Pd₄Ni in #139 / r²SCAN / maximum local moment m_max: 1.11 μ_B / magnetization: 0.36 T / magnitude of the spin polarization at the Fermi level: 63 % / ferromagnetic stabilization energy relative to the lowest competing magnetic order: 17 meV per magnetic atom